First-principles data

non-crystalline In-Ga oxide of metal composition In:Ga = 2:1, O atom (bonded to 3 In; 3.45 Å from the defect) at an O vacancy (charge 0; the missing O was bonded to 4 In; nearest metals In at 1.8 Å, In at 1.9 Å, In at 2.4 Å, In at 2.5 Å and Ga at 3.5 Å)
functional: LAK on r²SCAN geometries
remark: such values missed their lab check; a learned potential made the glass
¹⁷O QCC (C_Q): 3.09 MHz

BN (F-43m), C on B's site next to C on B's site, charge 0, atom: C with 3 N at 1.47 Å and 1 C at 1.53 Å, part of the defect
functional: r²SCAN
ground-state Bader charge of C: 0.97 e

orthorhombic HfO2 (Pca2_1), polar orthorhombic, shortest axis b and longest a, shear system (001)[100], other five stress components relaxed
functional: r²SCAN
remark: this method missed its lab check; the functionals may not fail in the same way; the crystal gives way abruptly
ideal shear strength τ_max (first peak of true stress vs. strain): 5.85 GPa

clean α-Al2O3(0001), surface Al atom (bonded to 3 O, and to Cl of the adsorbate; 0.4 Å above the adsorbate-free surface's top heavy atom; Al-O 1.72 to 1.75 Å, Al-adsorbate Cl 2.28 Å; one of 3 alike) beside the adsorbed product of the step SiCl3* → SiCl2* + Cl* (earlier: Si2Cl6 dissociates at its bond to SiCl3; SiCl3 = trichlorosilyl), coverage 0.73 × 10¹⁴ cm⁻²
functional: r²SCAN on r²SCAN+rVV10 geometries
remark: the product may have lower forms
Bader charge on Al in the ground state: 2.47 e
Bader charge on Al in the core-hole state, including the charge of the hole: 2.89 e
range of initial-state Al 2p3/2 core-level shifts among like atoms (max − min): 0.34 eV